Computed values

α-cristobalite SiO2(101) with 4.9 single Si-OH groups per nm², reaction O-Fe(C5H5)* + H2O + H2O → O-Fe(OH)* + CpH + H2O (co-reactant's ligand exchange; following O-H* + FeCp2 → O-Fe(C5H5)* + CpH; the grafted Fe is bonded to one O and one OH of the surface), 1.63 nm² supercell; transition-state theory on rev-vdW-DF2//r2SCAN+rVV10 (remark: r2SCAN+rVV10 missed its lab check on barriers; the products lie above the transition state); log10 of the rate constant in s⁻¹ from the adsorbed state at 100 °C: 0.6; log10 of the rate constant in s⁻¹ from the adsorbed state at 200 °C: 3.0; log10 of the rate constant in s⁻¹ from the adsorbed state at 300 °C: 4.6; log10 of the rate constant in s⁻¹ from the adsorbed state at 400 °C: 5.7
(0001) face of β-Si3N4 bearing 6.0 NH2 and 6.0 NH per 100 Å², reaction N-GaMe2* + N2H4 → N-GaMe(NHNH2)* + CH4 (co-reactant's ligand exchange; following N-H* + GaMe3 → N-GaMe2* + CH4; the grafted Ga is bonded to one N and one NH2 of the surface), cell area 1.50 nm²; transition-state theory on HSE06-D3(BJ)//r2SCAN+rVV10 (remark: r2SCAN+rVV10 missed its lab check on barriers); log10 of the rate constant (s⁻¹) for reaction from the adsorbed state at 100 °C: -6.2; log10 of the rate constant (s⁻¹) for reaction from the adsorbed state at 200 °C: -2.1; log10 of the rate constant (s⁻¹) for reaction from the adsorbed state at 300 °C: 0.5; log10 of the rate constant (s⁻¹) for reaction from the adsorbed state at 400 °C: 2.4
OH-functionalized silicon (111) with a single Si-OH bond at each outermost atom, etch step (*Si)3Si(OH) + HF(g) + H2O(g) → (*Si)3SiF + H2O(g) + H2O(g) (HF replacing OH, with H2O as the proton's relay), cell area 1.15 nm²; transition-state theory on rev-vdW-DF2//r2SCAN+rVV10 (remark: r2SCAN+rVV10 missed its lab check on barriers; a higher saddle may lie on the way; the products lie above the transition state); log10 of the rate constant in s⁻¹ for reaction from the adsorbed state at 25 °C: -2.7; log10 of the rate constant in s⁻¹ for reaction from the adsorbed state at 250 °C: 3.9; log10 of the rate constant in s⁻¹ for reaction from the adsorbed state at 600 °C: 7.4